gas-phase electron-impact ion-pair formation e⁻ + (ZnBr2)2 → ZnBr2⁺ + ZnBr2⁻ + e⁻ / r2SCAN-D4//ωB97X-D3(BJ) (remark: not checked against measurements) / thermochemical threshold at 0 K 9.99 eV
low-density amorphous structure of InGaZnO4 at 5.24 grams per cubic centimetre, O atom (bonded to 1 In and 2 Ga; 3.45 Å from the defect) at an O vacancy (charge 0; the missing O was bonded to 1 In and 2 Zn; nearest metals Zn at 1.6 Å, In at 1.8 Å, Zn at 2.1 Å, Zn at 3.8 Å and In at 4.0 Å) / r²SCAN (remark: not checked against measurements; a learned potential made the glass; with the core hole its sign may differ) / initial-state oxygen 1s core-electron binding energy minus its mean value in the film without defects -0.23 eV / initial-state O 1s core-level binding energy shift relative to the same atom in the defect-free structure -0.14 eV
baddeleyite (zirconium(IV) oxide), Ga_{Zr}, charge state -1, free-carrier scattering neglected, defect concentration 1 × 10²⁰ cm⁻³, directionally averaged / PBEsol (partly with r2SCAN force constants) + T-matrix and Boltzmann transport (remark: the same calculation in r2SCAN missed its lab check on dopants that give free carriers; the defect's scattering is probably a little low; the host's anharmonic force constants fit less well than usual) / relative reduction in κ_ph (300 K) 14 % / thermal resistivity increment ΔW (300 K) 15 m K/kW
AlH2I adsorbed on Mo(110) / RPBE//rev-vdW-DF2 (remark: the same calculation in rev-vdW-DF2 missed its lab check on binding energies; a bond is so stretched that an adsorbate may be little more than its pieces) / adsorption free energy in the harmonic approximation at 200 °C and 10 Pa -1.54 eV / adsorption free energy in the harmonic approximation at 300 °C and 10 Pa -1.29 eV / adsorption free energy in the harmonic approximation at 400 °C and 10 Pa -1.04 eV
bare Mo(110) surface relative to amorphous SiO2 with 4.1 OH nm⁻², initial uptake of GaCl3 after the inhibitor aniline (100 Pa; a full layer wherever it stays), precursor gas at 10 Pa / transition-state theory on optB88-vdW//r2SCAN+rVV10 (no better than guessing on published processes) (remark: r2SCAN+rVV10 missed its lab check on sticking probabilities; first steps on ideal surfaces, not a film's selectivity; one patch of a glass that a learned potential made; the limits are for a further step that takes 1 s or no time; the slab has a lower form; this approach missed its lab check on selectivity; uptake on Mo(110) is rough) / lower limit of log10 of the uptake-rate ratio Mo(110)/SiO2 at 150 °C -3.3 / lower limit of log10 of the uptake-rate ratio Mo(110)/SiO2 at 250 °C -5.5 / lower limit of log10 of the uptake-rate ratio Mo(110)/SiO2 at 350 °C -6.7 / orders of magnitude by which uptake on Mo(110) is faster than on SiO2 at 150 °C, upper limit 0.2 / orders of magnitude by which uptake on Mo(110) is faster than on SiO2 at 250 °C, upper limit 0.6 / orders of magnitude by which uptake on Mo(110) is faster than on SiO2 at 350 °C, upper limit 1.2
(100) surface of δ-ZnCl2, reaction Zn* + CH3CN(g) → Zn(CH3CN)* at a top Zn atom (originally bonded to 4 Cl), 1.82 nm² surface cell / rev-vdW-DF2//r2SCAN+rVV10 (remark: not checked against measurements) / ligand-uptake reaction energy -0.41 eV
amorphous Ga-Zn oxide (Ga:Zn = 1:5), Ga atom (neighbours O at 1.85, 1.85 and 1.89 Å; nearest metal Zn at 2.61 Å; 2.51 Å from the defect) with the most spin in its sphere at an O vacancy holding one H (charge 0; as H on metal; the missing O was bonded to 2 Ga and 1 Zn; nearest metals Ga at 1.9 Å, Ga at 2.0 Å, Ga at 2.5 Å, Zn at 2.5 Å and Zn at 3.1 Å) / r²SCAN (remark: not checked against measurements; a learned potential made the glass; this method's Ga and In couplings were 30 to 70% too small in two measured radicals; the isotropic part lacks core polarization; this form is never the stable one in HSE06) / isotropic average Tr(A)/3 of the ⁶⁹Ga hyperfine tensor 1747 MHz / principal ⁶⁹Ga hyperfine coupling constant of smallest magnitude 1677 MHz / gallium-69 principal hyperfine parameter A of intermediate magnitude 1680 MHz / principal ⁶⁹Ga HFCC (largest in magnitude) 1885 MHz
the reaction CH2CH* → CH2* + CH* on Si-terminated PtSi(011) (axes b < a < c) / harmonic transition-state theory on rev-vdW-DF2 (remark: this method missed its lab check on barriers) / log₁₀ of the forward rate constant k_f (s⁻¹) at 200 °C -10.0 / log₁₀ of the forward rate constant k_f (s⁻¹) at 300 °C -6.2 / log₁₀ of the forward rate constant k_f (s⁻¹) at 400 °C -3.6
96° asymmetrical (1 1 -3)//(-1 2 0) grain boundary in TiSi2 (C54), with c the longest axis and a the shortest / r²SCAN (remark: not checked against measurements; a lower structure may exist) / GBE 1.43 J m⁻²
amorphous Al2O3 with 7.2 OH per nm², reaction MoO2Br2 → MoO2Br* + Br*, 1.11 nm² cell / r2SCAN+rVV10 (remark: not checked against measurements; one patch of a glass that a learned potential made; other bonds change too; the slab has a lower form) / reaction energy before product desorption, relative to the separated reactants, with the surface annealed -1.58 eV
clean Cu(111) surface, tetrakis(tert-butoxo)hafnium adsorbed on a full inhibitor layer of aniline (bound by aniline → C6H6N* + ½ H2; 5.4 per nm²), less one molecule per cell,, 1.48 nm² supercell / optB88-vdW//r2SCAN+rVV10 (remark: not checked against measurements) / molecular adsorption energy, E(surface + molecule) − E(surface) − E(molecule) -1.17 eV
bare CoSi2(111), ending in a Si-Co-Si trilayer, C atom (in CH3Zn; bonded to 3 H and Zn) of reacted ZnMe2 (split into CH3Zn (on Co) and CH3 (on Si)), coverage 0.91 per nm² / PBEsol ΔSCF on r2SCAN+rVV10 geometries (remark: its lab check passed, but had no case like this; other products may be lower) / carbon 1s electron binding energy below the Fermi level after calibration against a single experimental peak 283.11 eV
orthorhombic disilicon dinitride oxide (Cmc21), B_{Si}, +1 charge state, S = 1, near-C1 symmetry / DD-PBE0 on HSE06 geometries / total boron spin population -0.02 electrons / total nitrogen spin population 1.88 electrons / total oxygen spin population 0.15 electrons / total silicon spin population -0.01 electrons
clean Pt(111) surface, MoO2Cl2 adsorbed on a full inhibitor layer of bis(dimethylamino)dimethylsilane (bound by SiMe2(NMe2)2 → SiC6H17N2* + ½ H2; 1.2 per nm²), 1.67 nm² surface unit cell, gas-phase pressure of 10 Pa / transition-state theory on rev-vdW-DF2//r2SCAN+rVV10 (remark: not checked against measurements; with estimated vibrations) / log10 θ_eq of the intact molecule at 400 °C, neglecting reactions -4.2
IrAl (Pm-3m), Ti on Al's site / PBEsol + defect scattering theory (remark: not checked against measurements; spin-orbit coupling would change it) / residual resistivity per atomic percent in the dilute limit 12.1 μΩ cm per at.%
bimolecular gas-phase addition step H2O + RuOF4 → Ru(OH)2F4 / PBE0-D3(BJ)//ωB97X-D3(BJ) (remark: not checked against measurements; spin-contaminated) / enthalpy barrier at 298 K with respect to the free reactants on the singlet potential energy surface 134.7 kJ mol⁻¹
RuCp2 adsorbed on Ru/Si-terminated CsCl-type RuSi(110) / rev-vdW-DF2 (remark: this method missed its lab check) / adsorption energy ΔE_ads (exothermic negative) -0.60 eV / formation energy E_f with respect to solid ruthenium and gaseous CH4 and H2 11.37 eV
the gas-phase dissociative electron attachment e⁻ + MnCl3 → MnCl2 + Cl⁻ / ωB97M-V//ωB97X-D3(BJ) (remark: not checked against measurements) / thermochemical threshold at 0 K -1.98 eV
amorphous In-Ga-Zn oxide (In:Ga:Zn = 1:4:1), Zn atom (neighbours O at 1.91, 1.99 and 2.03 Å; H at 1.72 Å; nearest metal Ga at 3.12 Å; 1.72 Å from the defect) at an O vacancy holding one H (charge +1; as H on metal; the missing O was bonded to 1 In and 2 Ga; nearest metals Zn at 2.0 Å, In at 2.3 Å, Ga at 2.7 Å, Ga at 3.1 Å and Ga at 3.4 Å) / LAK ΔSCF on r2SCAN geometries (remark: not checked against measurements; a learned potential made the glass; includes a lasting rearrangement of the glass; without the cell's charged background, about 0.2 eV higher per unit of positive charge) / Zn 2p core-level binding energy shift relative to the Zn average in the defect-free film 0.11 eV
reaction of adsorbed SiF with adsorbed H to give adsorbed HF and adsorbed Si on the Si-terminated (110) surface of Mo3Si / r2SCAN+rVV10//rev-vdW-DF2 (remark: the same calculation in rev-vdW-DF2 missed its lab check) / activation energy E_a (reference: reactants adsorbed separately) 1.96 eV
polar orthorhombic (Pca21) ZrO2 with Ge on 6.25% of the cation sites, (001) film at +1% biaxial strain, one quasi-random Zr30Ge2O64 cell / r²SCAN (remark: not checked against measurements) / lattice parameter a 5.372 Å / cell parameter b 5.104 Å / c 5.054 Å
MgO (Fm-3m), N on O's site, charge -1, no free-carrier scattering, 1e20 defects/cm³ / r2SCAN + T-matrix and Boltzmann transport (remark: this method missed its lab check on dopants that give free carriers; the defect's scattering is probably a little low) / κ_ph at 300 K for a 20 nm phonon-boundary scattering length 18.6 W/(m K) / κ_ph at 300 K for a 100 nm phonon-boundary scattering length 30.9 W/(m K) / κ_ph at 300 K for a 1000 nm phonon-boundary scattering length 42.4 W/(m K)
P-doped silica glass (PSG, atomic P/Si = 1/8, Si32P4O74 supercell), reaction Si-O + H2O → Si-OH + H-O of one molecule with one Si-O bond, for cleavage of one 1.62 Å bond selected for a low transition-state energy, where the attacked Si has 4 O neighbors and the departing O has 2 Si neighbors, with an Si–O–Si angle of 132° / r2SCAN+rVV10 (remark: not checked against measurements; the glass is a bond-switching model) / initial-state energy (molecule next to the bond) referenced to the free gas and the bare glass -0.63 eV
4H-carborundum (P63mc), Cu_{Si}, 4H polytype, charge -1, spin 1, on the hexagonal site of Si, about C3v symmetry, nucleus: C with 3 Si at 1.82 Å and 1 Cu at 2.00 Å, 2.0 Å from the atom with the most spin / r2SCAN on HSE06 geometries (remark: not fully relaxed) / spin-up minus spin-down electron count in the atom's Voronoi cell 0.034 electrons